trigonal AgHg2Pt3Se6 [P-3m1, trigonal]; r2SCAN; volume per atom 21.7 A^3/atom
cubic PbI2 [Fd-3m, cubic]; r2SCAN+rVV10; net magnetic moment μ 0.00 μB/atom
CuScS2 [Pnma]; DD-r2SCANH with spin-orbit coupling; DD-r²SCANH Eg(min. direct) − Eg(fundamental) 0.22 eV
cubic Mg2RhAs [Fm-3m, cubic]; PBEsol; net magnetic moment μ 0.00 μB/atom
triclinic Ag3Pb2Mg2F11 [P-1, triclinic]; r2SCAN; decomposition energy (negative if stable) 12 meV per atom
trigonal GaSiS [P-3m1, trigonal]; HSE06; formation energy per atom -0.48 eV/atom
L12 HfAl3 [Pm-3m, cubic]; PBEsol; logarithmic average phonon frequency ω_log 20.6 meV; clean-limit London penetration depth 32 nm; clean-limit coherence length 6581 nm; λep⟨(ħω)²⟩ 239 meV²
KCO2(NO3) [Cm]; r2SCAN; net magnetic moment μ 0.00 μB/atom